InGaZnO<sub>4</sub> (amorphous, quench rate = 3 K/ps), O atom (bonded to 2 In and 1 Ga; to 2 In and 2 Ga without the defect; 3.07 Å from the defect) at an O vacancy holding one H (charge +1; as H on metal; the missing O was bonded to 1 In, 1 Ga and 2 Zn; nearest metals Zn at 1.7 Å, Zn at 1.8 Å, Ga at 2.1 Å, In at 3.0 Å and Zn at 3.2 Å); LAK on r2SCAN geometries (remark: such values missed their lab check; a learned potential made the glass; includes a lasting rearrangement of the glass); ¹⁷O quadrupole coupling constant (C_Q): -3.95 MHz
perovskite-structured BaZrO<sub>3</sub>, (001) film at +1% biaxial strain, space group Fmmm, pseudocubic axes a ≤ b, single domain at 0 K and fixed strain; r2SCAN+rVV10 with PBEsol's Born charges and ε∞ (remark: not checked against measurements; its symmetry isn't settled); orientationally averaged static dielectric constant: 57.1; out-of-plane ε(0): 42.8; static ε<sub>r</sub> (E ∥ a): 62.9; static dielectric tensor component ε<sub>bb</sub>: 65.6; static dielectric constant along c: 42.8
O<sub>2</sub> adsorbed on 4H-SiC(0001) with monolayer H termination of the top Si atoms, molecularly adsorbed at 1.02 per nm²; ωB97M-V//r2SCAN+rVV10 (remark: not checked against measurements; at best metastable, as a reacted form is lower in r2SCAN+rVV10); E<sub>ads</sub> (negative for stable adsorption): -0.09 eV
wurtzite GaN alloyed with Mg and Zr at 8.33% and 8.33% of the cation sites, respectively, (0001) film, ε<sub>xx</sub> = ε<sub>yy</sub> = +2%, single SQS cell (Ga<sub>40</sub>Mg<sub>4</sub>Zr<sub>4</sub>N<sub>48</sub>); DFT-PBEsol (remark: not checked against measurements); electromechanical coupling factor kt²: 7.0 %
Ga-doped 4H-SiC (P6₃mc, 1.3×10²¹ cm⁻³, 2.78% of C sites substituted), r2SCAN cell dimensions of the dopant-free crystal, periodic neutral dopants, h site 4-fold coordinated by Si, local point group 3m, spin-orbit effects excluded; TASK on r2SCAN geometries (remark: not checked against measurements; another form is close in energy, and other methods may prefer it; the valence band edge is ill-defined); calculated mean energy of the majority-spin Ga p level in the gap (above the valence band edge): 0.76 eV; calculated bottom of the majority-spin Ga p level in the gap (above the valence band edge): 0.16 eV; calculated top of the majority-spin Ga p level in the gap (above the valence band edge): 1.37 eV; electron filling of the majority-spin gallium p level in the bandgap: 99 %; share on Ga of the majority-spin Ga p level in the gap: 31 %
gas-phase ligand exchange Cu(dmap)2 + SiH2Cl2 → Cu(dmap)Cl + SiH2ClOCH(CH2N(CH3)2)(CH3), dmap: 1-dimethylamino-2-propoxide; transition-state theory with Eckart tunneling on r2SCAN-D4//ωB97X-D3(BJ) (remark: not checked against measurements; overstated, as the saddle lies below the reactants); common logarithm of the high-pressure limiting rate coefficient in cm³ molecule⁻¹ s⁻¹ at 100 °C: -10.8; common logarithm of the high-pressure limiting rate coefficient in cm³ molecule⁻¹ s⁻¹ at 200 °C: -11.9; common logarithm of the high-pressure limiting rate coefficient in cm³ molecule⁻¹ s⁻¹ at 300 °C: -12.7; common logarithm of the high-pressure limiting rate coefficient in cm³ molecule⁻¹ s⁻¹ at 400 °C: -13.1
α-cristobalite SiO<sub>2</sub>(101) terminated by 4.9 non-geminal single silanol groups per nm², reaction O-Mo(NtBu)2(NMe2)* + H2O + H2O → O-Mo(NtBu)2(OH)* + HNMe2 + H2O (co-reactant's ligand exchange; following O-H* + Mo(NtBu)2(NMe2)2 → O-Mo(NtBu)2(NMe2)* + HNMe2; the grafted Mo is bonded to one O of the surface), 1.63 nm² surface cell; RPBE//r2SCAN+rVV10 (remark: not checked against measurements); co-adsorption energy of both molecules before reaction, negative if bound: 0.28 eV; E<sub>rxn</sub> (separated products vs. separated reactants): -0.16 eV; reaction energy ΔE, separated reactants → separated products, at the most favorable site found: -0.35 eV; energy of reaction from isolated reactants to adsorbed products, before any product desorbs: -0.32 eV; ΔE<sub>des</sub> for release of both gas-phase products: 0.16 eV
TaI* + NH<sub>2</sub>* formation from Ta(NH<sub>2</sub>)I* on the (10-11) plane of ε-TaN with a terminating N layer; RPBE//rev-vdW-DF2; transition-state energy relative to the adsorbed reactant: 0.68 eV
Al7BN8 [Cm], Mg on B's site, an ordered alloy; hybrid DFT (HSE06) (remark: the host's gap may be too narrow; not checked against measurements); trap level E<sub>t</sub> − E<sub>v</sub> (−/0): 0.37 eV; trap depth E<sub>c</sub> − E<sub>t</sub> (−/0): 4.68 eV
amorphous In-Ga oxide (In:Ga = 1:5), In atom (neighbours O at 2.13, 2.14, 2.14, 2.14, 2.21 and 2.33 Å; nearest metal Ga at 3.14 Å; 4.87 Å from the defect) at an O vacancy (charge +1; the missing O was bonded to 1 In and 2 Ga; nearest metals Ga at 1.7 Å, In at 1.9 Å, Ga at 2.3 Å, Ga at 3.2 Å and Ga at 3.4 Å); DFT (r2SCAN) (remark: not checked against measurements; a learned potential made the glass; this method's Ga and In couplings were 30 to 70% too small in two measured radicals; the isotropic part lacks core polarization; this form is never the stable one in HSE06); ¹¹⁵In isotropic hyperfine coupling constant: 44.8 MHz; smallest-magnitude principal value of the ¹¹⁵In hyperfine tensor: 42.9 MHz; ¹¹⁵In hyperfine interaction along the principal axis of second-strongest coupling: 43.2 MHz; ¹¹⁵In HFCC (largest-magnitude principal component): 48.4 MHz
cubic gallium antimonide, Cr<sub>Ga</sub>; hybrid DFT (HSE06) (remark: this method missed its lab check); most positive stable charge state: 0.00 e
aqueous cleavage of the Si-H bond of Si(SiH3)(CH3)(OH)-H (a cluster model of silicon with carbon) by F⁻, explicit solvation by 3 further H2O, 1 mol dm⁻³ etchant, by an associative mechanism; ωB97M-V/SMD//B3LYP-D4 (remark: this method missed its lab check); gas-phase electronic component of the free-energy barrier at 25 °C: -52.0 kJ mol⁻¹; implicit solvation term in ΔG‡ (25 °C): 73.3 kJ mol⁻¹; ZPE correction to the activation free energy at 25 °C: 2.4 kJ mol⁻¹; thermal enthalpy component of the free energy barrier at 25 °C: -5.3 kJ mol⁻¹; −TΔS contribution to ΔG‡ at 25 °C: 64.3 kJ mol⁻¹
tetragonal (P42/nmc) Hf<sub>0.5</sub>Zr<sub>0.5</sub>O<sub>2</sub>:Sr with Sr at a cation-site fraction of 3.12% and compensating V_O at an O-site fraction of 1.56%, polar-phase (001) in-plane lattice, ε<sub>∥</sub> = -1%, this phase in its lowest-energy epitaxial orientation, single quasirandom Zr<sub>16</sub>Hf<sub>15</sub>SrO<sub>63</sub> supercell; r2SCAN+rVV10; unit-cell volume per cation site: 33.22 Å^3; in-plane film stress, averaged over the two in-plane directions (tensile > 0): -3.5 GPa
a shorted capacitor of wurtzite Al0.67Sc0.33N (0001) between Pt(111) electrodes, 10 cation planes thick, ordered alloy with zigzag chains of the rarer cation, fcc Pt strained to fit the film, abrupt single-domain model; HSE06 band edges on the r2SCAN+rVV10 line-up (remark: this method missed its lab check); n-type Schottky barrier with polarisation pointing away from the interface: 2.22 eV; electron barrier height for polarization directed toward the interface: 2.54 eV; hole Schottky barrier height with polarization pointing away from the interface: 2.02 eV; depth of the valence-band maximum below the electrode Fermi level (P toward the interface): 1.70 eV
Si(110) surface with each topmost Si atom capped by one hydrogen atom, reaction PH3 → PH2* + H* (opening one of the surface's Si-Si bonds), 1.25 nm² supercell, gas pressure 10 Pa; transition-state theory on ωB97M-V//r2SCAN+rVV10 (remark: r2SCAN+rVV10 missed its lab check on sticking probabilities; the product can fall back, so it assumes a further step that takes 1 s); log10 of the net turnover frequency in s⁻¹ at 150 °C, neglecting competing reactions: -21.5; log10 of the net turnover frequency in s⁻¹ at 250 °C, neglecting competing reactions: -17.0; log10 of the net turnover frequency in s⁻¹ at 350 °C, neglecting competing reactions: -14.0; log10 of the net turnover frequency in s⁻¹ at 450 °C, neglecting competing reactions: -12.7
cubic gallium(III) arsenide, Be<sub>Ga</sub>, growth conditions chosen to minimise the dopant's formation energy, chemical potentials of -0.1 eV (Be) and -0.6 eV (Ga) referenced to the elements; r2SCAN with HSE06 band edges (remark: not checked against measurements); energy of formation for net charge -1 with the electron chemical potential at the VBM: 0.49 eV; defect formation energy E^f for a mid-gap Fermi level: -0.19 eV
PSG with a cation fraction P/(P + Si) of 1/9 (model Si<sub>32</sub>P<sub>4</sub>O<sub>74</sub>), one CO molecule, one amorphous cell, at its Si8O8 ring bottleneck, nearest atom 1.76 Å from the center in the gas-free matrix, minimum penetrant–matrix distance C–O 2.41 Å; r2SCAN+rVV10 (remark: the glass is a bond-switching model); jump length across the barrier: 5.1 Å; max. net displacement of a matrix atom in the diffusion jump: 0.5 Å; single-hop migration barrier from the shallower site (coarser settings): 0.98 eV; activation energy for that single hop out of the deeper well (coarser computational settings): 1.09 eV
MoNF<sub>5</sub>* → MoNF<sub>4</sub>* + F* on the Mo/N-terminated β-Mo<sub>2</sub>N(001) surface; RPBE//rev-vdW-DF2; transition-state energy relative to the adsorbed reactant: 0.54 eV
HBr-adsorbed anatase TiO<sub>2</sub>(101) (0.9 HBr/nm², initially bare), 1.16 nm² surface cell; r2SCAN+rVV10; energy of the slab's highest occupied electronic state, with the vacuum level at zero: -7.32 eV; conduction band minimum of the slab relative to vacuum: -5.32 eV
TiN(100) (clean surface), reaction MoCl5 → MoCl4* + Cl* at a full inhibitor layer of pivalic acid (bound by tBuCOOH → C5H9O2* + ½ H2; 3.9 per nm²), less one molecule per cell,, 1.78 nm² supercell, gas pressure 10 Pa; transition-state theory on r2SCAN+rVV10 (remark: not checked against measurements; each molecule is taken to wait as the bound ion; the adsorbed precursor is ionized, so this holds only at about one per cell; with estimated vibrations); Arrhenius activation energy of the reaction from the adsorbed state at 400 °C: 0.31 eV; log10 of the pre-exponential factor for the reaction from the adsorbed state in s⁻¹ at 400 °C: 10.8; common logarithm of the forward reaction rate coefficient (per second, from the adsorbed state) at 400 °C: 8.4; base-10 logarithm of the per-site forward rate in s⁻¹ at 400 °C, assuming no reverse reaction: 4.1
hexagonal sodium zinc antimonide (NaZn<sub>4</sub>Sb<sub>3</sub>) [P6<sub>3</sub>/mmc, #194], r2SCAN-optimized geometry; PBEsol + Boltzmann transport with a constant relaxation time (remark: the same calculation in r2SCAN missed its lab check on Hall coefficients for a constant mean free path; its Fermi surface is small, so slight doping could change this greatly; it has a gap, or nearly one, in some functional, so may be no metal; the mean Hall coefficient's sign depends on the scattering that is assumed; may not be converged; so anisotropic that a polycrystal's value can lie far from the mean); low-field ordinary Hall constant at 295 K for a field applied along the a direction (positive if hole-like): 91.1 ×10⁻¹⁰ m³/C; 295 K low-field ordinary Hall coefficient (B along c, electrons negative, holes positive): -119 ×10⁻¹⁰ m³/C; orientationally averaged weak-field ordinary Hall coefficient at 295 K: 20.9 ×10⁻¹⁰ m³/C
gaseous Rh(C5Me5)(cod), name: (1,5-cyclooctadiene)(pentamethylcyclopentadienyl)rhodium; ωB97X-D3(BJ); zero-point vibrational energy: 11.135 eV
aluminum- and titanium-doped Pca2_1 Hf<sub>0.5</sub>Zr<sub>0.5</sub>O<sub>2</sub> with the two dopants on 12.5% and 6.25% of the cation sites respectively and 3.12% of the O sites vacant for charge compensation, stress-free cell, one SQS of composition Hf<sub>13</sub>Zr<sub>13</sub>Al<sub>4</sub>Ti<sub>2</sub>O<sub>62</sub>, uniform +P to -P reversal, polar ↔ spacer layers; DFT (LDA) (remark: the same calculation in r2SCAN+rVV10 missed its lab check; a more distorted form of the stress-free polar phase is lower; real films switch at far lower fields); intrinsic coercive field for forward switching, from the steepest slope of the energy path: 9.3 MV/cm; homogeneous-switching coercive field from the path's steepest slope, backward: 6.8 MV/cm
a Si dangling bond (backed by three O) with added H near the interface of SiO2 on Si0.75Ge0.25(110) strained to Si, 4.3 Å into the amorphous SiO2 from interface 2; HISS (remark: one site in one model; shallow levels aren't counted; a lower structure may be missing); charge state stable throughout the band gap of Si<sub>0.75</sub>Ge<sub>0.25</sub>: 0.00 e